Compound  Space group  Theory  Density of states within about 0.2 eV of the Fermi energy [states/eV per atom]  Fermi velocity averaged over the Fermi surface [10⁵ m/s]
α-Ti  P63/mmc  PBE  1.089  2.513